Calculated properties

Crystal & Symmetry & Case & Method & Remark & Magnetic moment per atom [μB per atom] & experimental value \\
\hline
MnRh$_2$Ti & P4/mmm, No. 123 & lattice fixed to that of ScMnRh$_2$ & SCAN & - & 1.2 & - \\
CuMn$_2$Se$_4$ & Fd-3m, No. 227 & up-up-down-down spin configuration & r²SCAN & - & 0.0 & - \\
L12 InNi$_3$ & - & shear strain of +1.8% between the [110] and [001] directions & rVV10 & - & 0.2 & - \\
Cu2CoGaSe4 & Fmm2 & spins parallel & GGA-PBEsol & - & 0.3 & - \\
CaCo3CuB & P6/mmm & - & r²SCAN+SOC & - & 0.5 & - \\
Sr3IrO6 & Fm-3m & - & TPSS & - & 0.3 & - \\
Fe$_3$Ni$_5$ & R-3m, No. 166 & pressure: 5 GPa & r²SCAN & - & 1.5 & - \\
Cr$_2$MnSe$_6$Si & R3, No. 146 & - & TM & - & 1.1 & - \\
Ga$_2$MnPt & P4/mmm, No. 123 & - & MS-B86bl & not the ground state & 0.6 & - \\
MoMnIrGe & F-43m & +1% uniaxial strain along [001] & DFT-LDA & - & 0.5 & - \\
La6IrO12 & R-3 & - & WC & - & 0.2 & - \\
Cu$_4$GdSc & Pmma, No. 51 & - & GGA-PBEsol & - & 1.2 & - \\
Heusler Co$_2$GeMn & - & +1.5% isotropic strain within the (001) plane & PBEsol+SOC & - & 1.2 & unstrained Co2GeMn (L21, Fm-3m): saturation moment per atom = 1.28 μB (spontaneous magnetisation at 4.2 or 5 K) \\
FeNiPt$_2$ & Pmmm, No. 47 & - & GGA-PBEsol & - & 1.0 & - \\
AgAl$_6$Co$_5$ & Cmmm, No. 65 & - & r²SCAN & - & 0.3 & - \\
CoRu$_3$Sc$_2$ & R-3m, No. 166 & - & r²SCAN & - & 0.2 & - \\
NbCo2Pt & P4/mmm & on the lattice of VCo2Pt & r²SCAN-L & - & 0.2 & - \\
In$_4$MnPd$_5$ & P4/mmm, No. 123 & - & MS-B86bl & not the ground state & 0.4 & - \\
Sr2LaRuO6 & P4/mmm & - & GGA-PBEsol & - & 0.3 & - \\
C6H18Cr2N12 & R-3 & +1.6% uniaxial strain along [1-100] & r²SCAN & - & 0.2 & - \\
Ag$_4$Co & Ibam, No. 72 & under uniaxial strain of -0.75% in the [100] direction & r²SCAN & - & 0.4 & - \\
CoIn$_2$O$_6$Sr$_2$ & C2/m, No. 12 & - & GGA-PBEsol & - & 0.3 & - \\
VW2Se4Te2 & P3m1 & on the lattice of TaW2Se4Te2 & HSE & - & 0.1 & - \\
CoLaZn$_3$ & Pm-3m, No. 221 & pressure: 5 GPa & mTASK & - & 0.3 & - \\